{"compound": "rock-salt SnSe", "space_group": "Fm-3m", "system": "started as Pmmn", "method": "rev-vdW-DF2", "density [g/cm³]": 5.995, "mean nearest-neighbour distance [angstrom]": 3.014, "a-axis lattice constant [angstrom]": 6.028, "shortest interatomic distance involving Sn [angstrom]": 3.014, "experiment": "a = 6.02 Å (cF8); SnSe (orthorhombic distorted rock salt, Pnma): density 6.18 g/cm³ (300 K)"}
{"compound": "YNiCu", "space_group": "Pmma, #51", "system": "ε_biax = +2% in the (100) plane", "method": "SCAN+rVV10", "computed VBM–CBM gap [eV]": 0.00}
{"compound": "CaPdS2O", "space_group": "Cmcm", "system": "on the lattice of SrPdS2O", "method": "HSE06", "density of electronic states g(E) within roughly 0.2 eV on either side of the Fermi level [states/eV per atom]": 0.308}
{"compound": "LiTePSe", "space_group": "R3m, #160", "method": "LDA", "remark": "doubtful: the gap is so narrow that the bands may be inverted", "harmonic mean of the directional hole effective masses [mₑ]": 0.061}
{"compound": "SrPdFeAs2", "space_group": "F222, #22", "system": "uniaxial strain ε = +2.4% along [001]", "method": "MN15-L", "density of electronic states g(E) within roughly 0.4 eV on either side of the Fermi level [states/eV per atom]": 0.470, "maximum local spin moment [μ_B]": 3.137}
{"compound": "ZnP2", "space_group": "R3m, #160", "system": "ε_biax = +0.5% in the (11-20) plane", "method": "PBEsol", "density of electronic states g(E) within roughly 0.2 eV on either side of the Fermi level [states/eV per atom]": 0.310, "average electron speed at the Fermi level [10⁵ m/s]": 9.839, "strain energy per atom [meV per atom]": 0.306, "average of the two in-plane principal stresses (tension taken as positive) [GPa]": 0.810}
{"compound": "Pt3Ni5Ge3Si5", "space_group": "Cm, #8", "system": "3 GPa", "method": "PBEsol", "density of electronic states g(E) within roughly 0.4 eV on either side of the Fermi level [states/eV per atom]": 0.303}
{"compound": "Cu2ZnGeTe3Se", "space_group": "Amm2, #38", "system": "Cm-type order, 42% pairs of dissimilar atoms", "method": "SevenNet-l3i5 (machine-learned potential)", "bulk modulus [GPa]": 51}